Within HSE06, ZrRuRhGa (F-43m) is found to have a bulk modulus of 212 GPa.

orthorhombic intermetallic FeIn2 (Fmmm, #69) was studied in SevenNet-l3i5 (machine-learned potential) (remark: not the ground state), where its bulk modulus equals 67 GPa.